| Crystal | Case | Functional | Remark | Result |
|---|---|---|---|---|
| heavily Ge-doped ZnO (P6₃mc) at a doping level of 5.9×10²⁰ cm⁻³ (1.39% of Zn replaced) | periodically repeated neutral dopants, lattice constants fixed at the undoped r2SCAN values, no SOC | LAK on r2SCAN geometries | the same calculation in HSE06 missed its lab check | Fermi energy referenced to the VBM 2.568 eV; doping-induced increase in optical bandgap 1.243 eV; optical (conductivity) effective mass of electrons 0.470 m_0; ωp (unscreened) 1.86 eV |
| In2O3 (Ia-3) with Ta on 3.12% of the In sites (9.5×10²⁰ cm⁻³) | periodic array of neutral dopants, site beside 6 O, at the undoped r2SCAN lattice, site symmetry 2, no spin-orbit coupling | DFT (r2SCAN) | the same calculation in HSE06 missed its lab check; another form is close in energy, and other methods may prefer it | Fermi energy referenced to the VBM 3.312 eV; doping-induced increase in optical bandgap 1.690 eV; optical (conductivity) effective mass of electrons 0.505 m_0; ωp (unscreened) 2.28 eV |
| Zr-doped In2O3 (Ia-3, 6.25% of In sites substituted, 1.9×10²¹ cm⁻³) | charge-neutral periodic doping, site bonded to 6 oxygen atoms, cell fixed to the undoped r2SCAN lattice, dopant site symmetry 2, no spin-orbit interaction | HSE06 on r2SCAN geometries | this method missed its lab check; another form is close in energy, and other methods may prefer it | Fermi energy referenced to the VBM 4.286 eV; doping-induced increase in optical bandgap 1.725 eV; optical (conductivity) effective mass of electrons 0.446 m_0; ωp (unscreened) 2.43 eV |
| P63mc phase of GaN incorporating 1.2×10²¹ Si atoms per cm³ in place of 2.78% of its Ga atoms | periodically repeated neutral dopants, lattice constants fixed at the undoped r2SCAN values, no SOC | TASK on r2SCAN geometries | the same calculation in HSE06 missed its lab check | Fermi energy referenced to the VBM 4.263 eV; doping-induced increase in optical bandgap 1.468 eV; optical (conductivity) effective mass of electrons 0.449 m_0; ωp (unscreened) 1.94 eV |
| SiGe:P (F-43m, N_P = 7.3×10²⁰ cm⁻³, 3.12% of Si sites) | non-SOC calculation, ordered alloy host at its undoped r2SCAN lattice constants, periodic neutral impurity array | HSE06 on r2SCAN geometries | this method missed its lab check | Fermi energy referenced to the VBM 1.301 eV; optical (conductivity) effective mass of electrons 0.379 m_0; ωp (unscreened) 1.63 eV |
| 3C-SiC (F-43m) with Bi on 3.12% of the Si sites (1.5×10²¹ cm⁻³) | periodic array of neutral dopants, at the undoped r2SCAN lattice, no spin-orbit coupling | TASK on r2SCAN geometries | the same calculation in HSE06 missed its lab check | Fermi energy referenced to the VBM 2.649 eV; optical (conductivity) effective mass of electrons 0.354 m_0; ωp (unscreened) 2.43 eV |
| GaN (P63mc) with Si on 6.25% of the Ga sites (2.7×10²¹ cm⁻³) | periodic array of neutral dopants, at the undoped r2SCAN lattice, no spin-orbit coupling | HSE06 on r2SCAN geometries | this method missed its lab check; the Fermi level is uncertain | Fermi energy referenced to the VBM 4.843 eV; doping-induced increase in optical bandgap 1.983 eV |
| hydrogen-doped SnO2 (space group P42/mnm) with 2.08% of the oxygen substituted (1.1×10²¹ dopant atoms/cm³) | periodically repeated neutral dopants, lattice constants fixed at the undoped r2SCAN values, no SOC | HSE06 on r2SCAN geometries | this method missed its lab check; the Fermi level is uncertain | Fermi energy referenced to the VBM 3.983 eV; doping-induced increase in optical bandgap 1.348 eV |
| P63mc phase of GaN incorporating 2.7×10²¹ Sn atoms per cm³ in place of 6.25% of its Ga atoms | periodically repeated neutral dopants, lattice constants fixed at the undoped r2SCAN values, no SOC | HSE06 on r2SCAN geometries | this method missed its lab check; the Fermi level is uncertain | Fermi energy referenced to the VBM 4.530 eV; doping-induced increase in optical bandgap 1.670 eV |
| In2O3 (Ia-3) doped with chlorine to 9.5×10²⁰ cm⁻³ (2.08% of the oxygen sites) | periodically repeated neutral dopants, lattice constants fixed at the undoped r2SCAN values, no SOC | DFT (r2SCAN) | the same calculation in HSE06 missed its lab check | Fermi energy referenced to the VBM 2.861 eV; doping-induced increase in optical bandgap 1.228 eV; optical (conductivity) effective mass of electrons 0.392 m_0; ωp (unscreened) 1.83 eV |
| ZnO (P63mc) with Hf on 2.08% of the Zn sites (8.8×10²⁰ cm⁻³) | periodic array of neutral dopants, at the undoped r2SCAN lattice, no spin-orbit coupling | LAK on r2SCAN geometries | the same calculation in HSE06 missed its lab check | Fermi energy referenced to the VBM 2.853 eV; doping-induced increase in optical bandgap 1.569 eV; optical (conductivity) effective mass of electrons 0.526 m_0; ωp (unscreened) 2.15 eV |
| GaAs (F-43m) with Te on 3.12% of the As sites (6.9×10²⁰ cm⁻³) | periodic array of neutral dopants, at the undoped r2SCAN lattice, no spin-orbit coupling | DFT (r2SCAN) | the same calculation in HSE06 missed its lab check; the sampled k-points may miss some valleys | Fermi energy referenced to the VBM 1.680 eV; doping-induced increase in optical bandgap 0.805 eV; optical (conductivity) effective mass of electrons 0.199 m_0; ωp (unscreened) 2.18 eV |
| InAs:Se (F-43m, N_Se = 5.6×10²⁰ cm⁻³, 3.12% of As sites) | ordered doping with neutral centers, lattice parameters constrained to undoped r2SCAN+rVV10 values, excluding spin-orbit coupling | HSE06 on r2SCAN geometries | this method missed its lab check; the sampled k-points may miss some valleys | Fermi energy referenced to the VBM 1.731 eV; doping-induced increase in optical bandgap 1.459 eV; optical (conductivity) effective mass of electrons 0.232 m_0; ωp (unscreened) 1.82 eV |
| bulk SiGe (F-43m) in which P substitutes for 6.25% of the Si (N_P = 1.5×10²¹ cm⁻³) | non-SOC calculation, ordered alloy host at its undoped r2SCAN lattice constants, periodic neutral impurity array | LAK on r2SCAN geometries | the same calculation in HSE06 missed its lab check; the sampled k-points may miss some valleys | Fermi energy referenced to the VBM 1.442 eV; optical (conductivity) effective mass of electrons 0.421 m_0; ωp (unscreened) 2.19 eV |
| crystalline InGaZnO4 (R3m) containing 7.7×10²⁰ cm⁻³ of substitutional Ge on 6.25% of the Ga positions | Ga/Zn layer-ordered crystal, periodic neutral dopants, pristine r2SCAN cell, no SOC | DFT (r2SCAN) | the same calculation in HSE06 missed its lab check | Fermi energy referenced to the VBM 2.696 eV; doping-induced increase in optical bandgap 0.955 eV; optical (conductivity) effective mass of electrons 0.387 m_0; ωp (unscreened) 1.65 eV |
| β-Ga2O3 (C2/m) with Si on 4.17% of the Ga sites (1.6×10²¹ cm⁻³) | periodic array of neutral dopants, site beside 4 O, at the undoped r2SCAN lattice, site symmetry m, no spin-orbit coupling | HSE06 on r2SCAN geometries | this method missed its lab check | Fermi energy referenced to the VBM 5.397 eV; doping-induced increase in optical bandgap 1.272 eV; optical (conductivity) effective mass of electrons 0.455 m_0; ωp (unscreened) 2.19 eV |
| Ge:Bi (Fd-3m, [Bi] = 8.1×10²⁰ cm⁻³, 1.85% of Ge sites) | periodically doped with neutral impurities, r2SCAN cell parameters from before doping, excluding SOC, CB edge read at the L point | HSE06 on r2SCAN geometries | this method missed its lab check; the sampled k-points may miss some valleys | Fermi energy referenced to the VBM 1.116 eV; doping-induced increase in optical bandgap 0.438 eV; optical (conductivity) effective mass of electrons 0.177 m_0; ωp (unscreened) 2.51 eV |
| In2O3 (Ia-3) doped with hafnium to 9.5×10²⁰ cm⁻³ (3.12% of the indium sites) | charge-neutral periodic doping, site bonded to 6 oxygen atoms, cell fixed to the undoped r2SCAN lattice, dopant site symmetry 2, no spin-orbit interaction | DFT (r2SCAN) | the same calculation in HSE06 missed its lab check; another form is close in energy, and other methods may prefer it | Fermi energy referenced to the VBM 2.893 eV; doping-induced increase in optical bandgap 1.259 eV; optical (conductivity) effective mass of electrons 0.398 m_0; ωp (unscreened) 1.82 eV |
| Nb-doped In2O3 (Ia-3, 6.25% of In sites substituted, 1.9×10²¹ cm⁻³) | charge-neutral periodic doping, site bonded to 6 oxygen atoms, cell fixed to the undoped r2SCAN lattice, dopant site symmetry 2, no spin-orbit interaction | TASK on r2SCAN geometries | the same calculation in HSE06 missed its lab check; another form is close in energy, and other methods may prefer it; the Fermi level is uncertain | Fermi energy referenced to the VBM 4.233 eV; doping-induced increase in optical bandgap 1.592 eV |
| Ti-doped InGaZnO4 (R3m, 11.1% of Ga sites substituted, 1.4×10²¹ cm⁻³) | Ga/Zn layer-ordered crystal, periodic neutral dopants, pristine r2SCAN cell, no SOC | TASK on r2SCAN geometries | the same calculation in HSE06 missed its lab check; the band is ill-defined, so it's taken as rigid; dopant states pin the Fermi level, so the carrier count is an estimate | Fermi energy referenced to the VBM 3.900 eV; doping-induced increase in optical bandgap 1.235 eV |
| 3C-SiC (F-43m) containing 1.8×10²¹ cm⁻³ of substitutional N_C (3.7% of the C sublattice) | periodically repeated neutral dopants, lattice constants fixed at the undoped r2SCAN values, no SOC | TASK on r2SCAN geometries | the same calculation in HSE06 missed its lab check | Fermi energy referenced to the VBM 2.700 eV; optical (conductivity) effective mass of electrons 0.358 m_0; ωp (unscreened) 2.63 eV |
| β-Ga2O3 (C2/m) with W on 1.67% of the Ga sites (6.3×10²⁰ cm⁻³) | periodic array of neutral dopants, site beside 6 O, at the undoped r2SCAN lattice, site symmetry m, no spin-orbit coupling | DFT (r2SCAN) | the same calculation in HSE06 missed its lab check; dopant states pin the Fermi level, so the carrier count is an estimate | Fermi energy referenced to the VBM 3.392 eV; doping-induced increase in optical bandgap 0.426 eV |
| SiC (polytype 4H, P63mc) with 7.6×10²⁰ cm⁻³ of P impurities at 1.56% occupancy of the C sublattice | periodically repeated neutral dopants, h site coordinated by 4 Si, r2SCAN lattice constants of the pristine host, site symmetry 3m, no SOC | DFT (r2SCAN) | the same calculation in HSE06 missed its lab check; another form is close in energy, and other methods may prefer it | Fermi energy referenced to the VBM 2.828 eV; optical (conductivity) effective mass of electrons 0.421 m_0; ωp (unscreened) 1.57 eV |
| P-doped Si3Ge (P-4m2, 2.08% of Si sites substituted, 7.5×10²⁰ cm⁻³) | ordered alloy, periodic array of neutral dopants, site beside 4 Si, at the undoped r2SCAN lattice, site symmetry -42m, no spin-orbit coupling | DFT (r2SCAN) | the same calculation in HSE06 missed its lab check; another form is close in energy, and other methods may prefer it; the sampled k-points may miss some valleys | Fermi energy referenced to the VBM 0.943 eV; optical (conductivity) effective mass of electrons 0.456 m_0; ωp (unscreened) 1.51 eV |